Computed values

Crystal & Symmetry & Functional & Remark & Formation energy [eV/atom] \\
\hline
BaNbAuAs2 & I-4m2 & HSE06 & doubtful: it includes the strain energy of another functional's geometry & -0.67 \\
Ba3Lu2O6 & I4/mmm & PBEsol & - & -3.07 \\
Ti4CuAg & Cmmm & PBEsol & - & -0.08 \\
Nb3Mo4 & R-3m & PBEsol & - & -0.12 \\
AlPt2In & Cmcm & r²SCAN+D3(BJ)+SOC & - & -0.72 \\
CdTi2Mo & P4/mmm & vdW-DF3-opt2 & - & -0.14 \\
InSiTe3 & R-3 & PET-OMAD-S+D3(BJ) (machine-learned potential) & - & -0.17 \\
KLi2CuO2 & I4/mmm & RPA@r²SCAN & - & -1.44 \\